At the transition-state theory on HSE06-D3(BJ)//r2SCAN+rVV10 level, the etch step (*O)2SiF2 + HCl(g) → (*O)SiClF2 + *OH (HCl breaking the Si-O back bond; once the site has reacted with 1 HF) on a-SiO<sub>2</sub> with 4.1 F atoms/nm² (cleavage of the 1.60 Å bond of the Si initially coordinated by F at 1.56 and 1.57 Å and O at 1.60 and 1.60 Å, cell area 1.45 nm²) (remark: r2SCAN+rVV10 missed its lab check on barriers; one patch of a glass that a learned potential made; one site of one small amorphous model; the surface is metastable, as it has a lower form) shows a log₁₀ of the barrier-crossing rate (s⁻¹ per free site) from the gas phase at 25 °C and 1 Torr of -17.1, a log₁₀ of the barrier-crossing rate (s⁻¹ per free site) from the gas phase at 250 °C and 1 Torr of -8.9, a log₁₀ of the barrier-crossing rate (s⁻¹ per free site) from the gas phase at 600 °C and 1 Torr of -4.4, a log₁₀ of the surface reaction rate constant k (s⁻¹) from the adsorbed state at 25 °C of -12.0, a log₁₀ of the surface reaction rate constant k (s⁻¹) from the adsorbed state at 250 °C of -2.3 and a log₁₀ of the surface reaction rate constant k (s⁻¹) from the adsorbed state at 600 °C of 2.9.